formula; symmetry; system; functional; remark; result
α-cristobalite SiO2(101) with 4.9 single silanols per nm²; -; "band of the Si-O stretch of OH bonded to Si (mixed with the bend of OH bonded to Si; motion of the slab's own bonds; 6 modes per cell) at the reacting site before the step La-O-H* + HfCl4 → La-O-HfCl3* + HCl (earlier: LaCp3 binds at O-H and loses Cp as CpH, then H2O replaces the grafted group's Cp with OH, releasing CpH (twice)), 1.6 nm² cell"; DFT-PBEsol; "such values missed their lab check in r2SCAN+rVV10; other bonds also changed, which the equation doesn't show"; intensity-weighted ⟨ν̃_harm⟩ 874 1/cm
(101̄0)-oriented β-Si₃N₄ with 4.5 NH₂ and 4.5 NH surface species per nm²; -; "band of the C-H stretch of CH3 bonded to N (the higher in wavenumber of 2 such; one mode per cell) at the reacting site after the step N-H* + Hf(NMe2)4 → N-Hf(NMe2)3* + HNMe2, 1.3 nm² cell"; rev-vdW-DF2; "such values missed their lab check in r2SCAN+rVV10; the product may have lower forms"; ω_harm 2990 1/cm
otherwise H-covered Si(110); -; band of the Si-H stretch of SiH3 bonded to Si (2 modes per cell) at the reacting site after the step Si2H6(g) → Si2H5* + H* (at two bonded surface atoms (bare Si and bare Ge)), 1.3 nm² cell; rev-vdW-DF2; the product may have lower forms; intensity-weighted ⟨ν̃_harm⟩ 2137 1/cm
HfO2; Pca21; La on Hf's site next to interstitial H, charge -2, C1 symmetry, local vibrational mode: the 3rd highest of 3; DFT (r2SCAN); -; "harmonic vibrational wavenumber 1155 1/cm; wavenumber ν̃ in the harmonic approximation for ²H on the defect's H site 856 1/cm; harmonic vibrational frequency with ¹⁸O substituted for ¹⁶O at an O site 2.21 Å from the defect H atom 1153 1/cm"
pristine Ru(0001); -; "band of the rock of CH2 bonded to N and Ru (mixed with the twist of CH2 bonded to N and Ru; one mode per cell) at the reacting site after the step NMe2* → MeN=CH2* + H* (earlier: NMe2 is adsorbed alone), 1.0 nm² cell"; DFT-PBEsol; "such values missed their lab check in r2SCAN+rVV10; the product may have lower forms"; ω_harm 591 1/cm
3C-SiC; -; C_Si–C_Si, 3C polytype, charge +1, Cs symmetry, local vibrational mode: the 2nd highest of 5; DFT (r2SCAN); may lie within the host's longitudinal optical band; harmonic vibrational wavenumber 984 1/cm
wurtzite GaN; P63mc; B on Ga's site next to Li on Ga's site, charge -2, C1 symmetry, local vibrational mode: the 2nd highest of 8 found about its light atoms; HSE06 at r2SCAN's lattice; "further local modes may be missing; may lie within the host's longitudinal optical band"; harmonic vibrational wavenumber 780 1/cm